First-principles data

Within r2SCAN+rVV10, Sn-doped antipolar orthorhombic Pbca ZrO2 with 25% of the cation sites occupied by Sn (stress-free, one quasi-random Zr24Sn8O64 cell) is found to have an effective coordination of Sn atoms of 6.9, a mean bond length at Sn sites of 2.132 Å, an effective coordination of Zr atoms of 6.8, a mean bond length at Zr sites of 2.149 Å, an effective coordination of O atoms of 3.5 and a mean bond length at O sites of 2.143 Å.